Simulation summary

Crystal & Symmetry & System & Theory & Remark & Result \\
\hline
AsCdCs$_2$MgSb & I2$_1$2$_1$2$_1$, #24 & - & r²SCAN & - & volume 34.3 Å³ per atom \\
Al$_2$InN$_6$Sc$_3$ & C2/m, #12 & neutral Sc monovacancy (VSc) (site 2 of 2), 36-atom cell, μ$_i$ = μ$_i$(pure element) & GGA-PBEsol & doubtful & formation energy 9.00 eV \\
CuIn2AsSe2 & I-4m2 & - & AM05 & - & calculated band gap 0.00 eV \\
CuRuTa & I4mm, #107 & Pt on the Ru site (PtRu), 1 of 9 replaced & r²SCAN & - & substitution energy -0.34 eV \\
C$_4$TaZr$_4$ & I4/m, #87 & (1 0 0) face, film thickness 7.3 Å & HSE & doubtful: it includes the strain energy of another functional's geometry & surface energy 2.38 J/m² \\
Pd$_3$Te & - & (110)-oriented film, thickness of about 14 Å, with substitution of the outermost Pd by Pt & r²SCAN & doubtful: the cells may differ in a second way, such as a distortion that only some of them made, so their differences needn't come from the stated change & work function 4.66 eV \\
AgNiSr$_3$ & C2/m, #12 & (1 1 0) face, film thickness 12.0 Å & HSE & - & calculated band gap 0.00 eV \\
B$_2$Cr & P6$_3$/mmc, #194 & neutral Cr antisite on the B site (CrB) (site 2 of 3), in the chromium-rich limit, using a cell of 48 atoms & GGA-PBEsol & - & formation energy 5.18 eV \\